Simulation summary

| compound | space group | system | method | remark | result |
|---|---|---|---|---|---|
| HfO2 | Pca21 | Al on Hf's site next to interstitial H, charge -1, spin 1/2, about C1 symmetry, nucleus: Al with 6 O at 1.87 to 2.04 Å, part of the defect, 3.9 Å from the atom with the most spin | r²SCAN on HSE06 geometries | this charge is never the stable one; the electron may be partly the host's own | ²⁷Al quadrupolar coupling constant 2.87 MHz; net unpaired spin inside the atomic Voronoi polyhedron 0.000 electrons |
| CuAu-I ordered InGaAs2 | P-4m2 | Br migration by the interstitial mechanism, an ordered alloy, path: the lowest for long-range travel within one plane, charge +1 | r2SCAN | a rival form or path lies close; not checked against measurements | lowest eigenvalue of the saddle-point elastic dipole tensor relative to the orientation-averaged ground state (positive for lattice expansion) -3.0 eV; second-largest eigenvalue of the migration dipole tensor P_sad − ⟨P_gs⟩, ground state averaged over its orientations, positive sign for dilation -1.2 eV; max. principal value of the migration dipole tensor, transition state minus orientational average of the ground state (> 0 for expansion) 9.4 eV |
| otherwise H-passivated Si(001)-(2 × 1) surface | - | reaction Ge2H5* + H* → GeH2* + GeH4(g) (elimination from an adsorbed fragment; the group's GeH3 leaves with the other site's H, and its Ge atom bonds to that site) at the two atoms of one dimer (Ge-Ge2H5 and Ge-H), simulation box cross-sectional area: 2.36 nm2 | r²SCAN+rVV10 | not checked against measurements | activation energy E_a 2.37 eV |
| S diffusion along the (11-21)[1-100] symmetric tilt grain boundary in hcp Ru | - | - | r2SCAN | this method missed its lab check | energy of S in the substitutional position above its ground-state configuration there 0.00 eV; relative energy of the substitutional S–vacancy pair on Ru sites, referenced to the most stable S state there 1.23 eV; relative energy of the S interstitial or interstitialcy, referenced to the most stable S state there 2.13 eV |
| Nb adatom on Ti(0001) | - | - | transition-state theory on PBEsol | the same calculation in r2SCAN+rVV10 missed its lab check on barriers; the program warned about an electronic state; functionals disagree on its spin; only a scale, as the barrier is under 3 kT | rate constant k_hop(25 °C) per path, easiest direction 6.3e+11 s⁻¹; rate constant k_hop(100 °C) per path, easiest direction 8.5e+11 s⁻¹; rate constant k_hop(250 °C) per path, easiest direction 1.2e+12 s⁻¹; rate constant k_hop(400 °C) per path, easiest direction 1.4e+12 s⁻¹ |
| adsorbate-free amorphous InGaZnO4 | - | band of the symmetric Zn-O stretch of O bonded to Al and two Zn (one mode per cell) at the reacting site after the step AlMe2* → AlMe* + Me* (earlier: AlMe3 monomer dissociates at its bond to Me), computational cell 1.2 nm² in area | rev-vdW-DF2 | such values missed their lab check in r2SCAN+rVV10; one small patch, and a learned potential made the glass; the product may have lower forms; less sure, as it couples to atoms that were held | wave number (harmonic) 372 cm^-1 |
| amorphous Ga-Zn-O with Ga:Zn = 5:1 | - | Ga atom (bonded to 4 O at 1.80 to 1.88 Å), sample 5, generated by quenching, no defect introduced | r2SCAN | such values missed their lab check; a learned potential made the glass | ⁷¹Ga QCC (C_Q) 26.1 MHz; quadrupolar asymmetry parameter η_Q 0.40 |
| Si2Cl6 adsorbed on Ni-terminated δ-Ni2Si(100) (axes b < a < c) precovered with 3.8 CO per nm² | - | 1.05 nm² cell | optB88-vdW//rev-vdW-DF2 | the same calculation in rev-vdW-DF2 missed its lab check on clean surfaces | adsorption energy (negative values indicate binding) -0.90 eV |
| ditantalum silicide (Ta2Si) | I4/mcm, No. 140 | free-standing (110) nanofilm (thickness 0.73 nm), atomic layers: 7, termination: Ta on Si (both faces), unrelaxed first interlayer spacing: 0.75 Å, temperature: 300 K, current direction: [001] | r2SCAN | not checked against measurements | ballistic conductance per unit width 5.59 G₀/nm; conductance per unit cross-section in the ballistic limit 0.595 ×10¹⁵ S/m²; ballistic conductance per unit area relative to bulk 1.15; conductivity ratio σ/σ_bulk assuming equal, constant relaxation times 1.08 |
| polar orthorhombic (Pca21) HfO2 with La on 6.25% of the cation sites and compensating vacancies on 1.56% of the O sites | - | (001) thin film, in-plane biaxial strain -2%, one Hf30La2O63 quasirandom supercell, homogeneous ferroelectric switching along the Pbcm path in which O²⁻ penetrates the cation planes | r2SCAN | not checked against measurements | ferroelectric switching barrier 152.5 meV per formula unit; energy of the switched state relative to the initial state, with the dopant sites unchanged 5.5 meV per formula unit; half the switched polarization along c 66.3 μC/cm² |
| wurtzite ZnO | P63mc | Ag on Zn's site next to F on O's site, charge 0, atom: Ag with 3 O at 2.23 Å and 1 F at 2.55 Å, part of the defect | PBEsol ΔSCF on r²SCAN geometries | such values missed their lab check, which had only other elements | Ag 3d core-level binding energy shift relative to substitutional Ag on the Zn site in charge state -1 0.77 eV |
| bare WC(0001), ending in W | - | ordered monolayer of the carboxylic acid C9H18O2 (R-COOH → RCOO* + ½ H2, R = octyl), 3.9 molecules per square nanometre, with 2 in the computational cell | optB88-vdW on rev-vdW-DF2 geometries | this kind of calculation missed its lab check; such changes were mostly too negative; noisy by about 0.05 eV; a carboxylate has bent over, and binds through its carbon too | ΔWF upon coating -1.32 eV |
| amorphous In-Ga-Zn-O (In:Ga:Zn = 3:2:1) | - | O atom (bonded to 2 In and 1 Ga at 1.85 to 2.24 Å), sample 4, generated by quenching, no defect introduced | r2SCAN | such values missed their lab check; a learned potential made the glass | ¹⁷O QCC (C_Q) 5.04 MHz; quadrupolar asymmetry parameter η_Q 0.41 |
| C-type lanthanum(III) oxide | - | substitutional Cl impurity at the O site (Cl(O)) | r2SCAN | - | number of unpaired electrons per defect of charge +1 0.0; number of unpaired electrons per defect of charge 0 1 |
| Cu2Al3 | P-3m1, No. 164 | randomly distributed substitutional Al on Cu sites, 15% of Cu sites, equivalent to 6.0 per 100 total lattice sites, no thermal vibrations, isotropic average | PBEsol + Kubo-Greenwood | a cell changed shape, which a film might not allow; it may no longer have this structure | residual resistivity ρ_0 26.9 micro-ohm cm; ratio of residual resistivity ρ_0 to defect content 4.5 μΩ cm per % of sites |
| NbN | Fm-3m | in uniaxial strain normal to (100), lateral lattice held | RPBE | not checked against measurements; in r2SCAN the structure is unstable, or nearly so, even before it's strained; earlier instabilities weren't tested | theoretical strength σ_th without Poisson contraction (uniaxial strain, first Cauchy stress peak) 30.1 GPa; nominal tensile strain at the stress maximum 13.5 % |
| an extra Li atom in amorphous Ni55W45 | - | relaxed from the largest voids, mean over sites | RPBE on r²SCAN geometries | the same calculation in r2SCAN missed its lab check; a learned potential made the glass; other atoms move most in some hops; some hops end in hardly any well; single hops understate the barrier to diffusion | min E_m (single hop) 1.58 eV |
| clean nickel (111) surface | - | ordered monolayer of the phosphonic acid C7H9O3P (R-PO(OH)2 → RPO3H* + ½ H2, R = benzyl), 3.21 molecules per square nanometre, with 1 in the computational cell | rev-vdW-DF2 | - | average number of molecule–surface bonds 2 per molecule; average length of the bonds between the molecule's oxygen and surface nickel 1.99 Å |
| 4H-carborundum | - | Mg-Si pair (Mg(Si)–Si(C)), on the hexagonal site of Si and the quasi-cubic site of C, magnetic moment 2 μB at charge +2 and 1 μB at charge +1, metastable configuration at charge +2 | HISS | it has rearranged away from the named sites; one charge is never the lowest (negative U); from an extrapolated curve; such barriers missed their lab check, and real ones can be far lower | classical barrier to electron trapping by the defect in charge state +2, from configuration-coordinate curves 1.63 eV |
| H interstitial in amorphous In-Mg-Zn-O (In:Mg:Zn = 3:1:2) | - | q = +1, hydroxyl with O–Mg = 1.99 Å and O–In = 2.15 Å, next O at 1.84 Å from H | r2SCAN | a learned potential made the glass; this method's wavenumbers just missed their lab check | harmonic O-H stretching frequency 3292 cm^-1; O-H bond length 0.986 Å; QTAIM charge of H 0.60 e |
| amorphous In-Zn-O with In:Zn = 1:2 | - | O atom (bonded to 3 In and 1 Zn; to 3 In and 2 Zn without the defect; 2.86 Å from the defect) at an O vacancy holding one H (charge -1; as H on metal; the missing O was bonded to 3 In and 2 Zn; nearest metals In at 1.8 Å, Zn at 2.1 Å, In at 2.3 Å, In at 2.8 Å and Zn at 2.9 Å) | LAK on r²SCAN geometries | such values missed their lab check; a learned potential made the glass; it may ionize in a larger cell; metals trap two of the electrons, and in HSE06 such forms are almost never as stable as charge +1 | ¹⁷O QCC (C_Q) 1.70 MHz |
| aqueous species Cr(C6H5O2)(H2O)4²⁺ | - | octahedral, quartet, ligand bound by 1 phenolic O and 1 phenolic OH, protonated at coordinated phenolic O; ligand, in any protonation state: catecholate | B3LYP-D4/C-PCM with no outer waters | - | r(Cr–O_phenolic) 1.882 Å; bond length from Cr to the ligand's phenolic OH 2.020 Å; shortest Cr–OH2 bond length 2.008 Å; longest Cr–OH2 bond length 2.046 Å |
| low quartz SiO2(10-10) with 7.6 vicinal silanols per square nanometre | - | etch step (*O)SiF3 + HF(g) + NH3(g) → *OH + NH3(g) + SiF4(g) (HF breaking the last Si-O back bond, with NH3 as the proton's relay; once the site has reacted with 2 HF), simulation box with 1.31 nm² in-plane area | RPBE//r²SCAN+rVV10 | r2SCAN+rVV10 missed its lab check on barriers; a higher saddle may lie on the way | barrier height relative to the separated reactants 0.62 eV; backward barrier from the surface-bound products 1.44 eV |
| Cu(CH3C(O)CHC(CH2)O)(P(CH3)3) adsorbed on Al/Cu-terminated η2-CuAl(001) (axes b < c < a) | - | - | rev-vdW-DF2 | a bond is so stretched that an adsorbate may be little more than its pieces | d_min(Cu–Al), adsorbate Cu to surface Al 2.44 Å; minimum Cu(ads)-Cu(surf) bond distance 2.48 Å; d_min(C–Al), adsorbate C to surface Al 2.15 Å; d_min(O–Al), adsorbate O to surface Al 1.82 Å; largest C-C bond length inside the adsorbate 1.50 Å; maximum C–O bond distance in the adsorbate 1.33 Å |